Calculated properties

compound & case & method & remark & result \\
\hline
cubic boron nitride & V_N center, charge +3, atom: B with 3 N at 1.46 Å, 1.9 Å from the defect & PBEsol ΔSCF on r2SCAN geometries & such values missed their lab check, which had only other elements; less sure, as charge may have moved towards the hole & B 1s BE shift vs. pristine crystal 2.19 eV \\
dried amorphous SiO2 surface with strained, exposed Si and a free OH density of 1.4 nm⁻² & B atom (bonded to 3 F, and to O of the surface) of intact adsorbed BF3, coverage 0.69 per nm² & HSE06 ΔSCF on r2SCAN+rVV10 geometries & not checked against measurements; one small patch, and a learned potential made the glass; the surface is metastable, as it has a lower form; at best metastable, as a reacted form is lower & B 1s chemical shift referenced to the boron atom bonded to 3 F in the free BF3 molecule -3.33 eV \\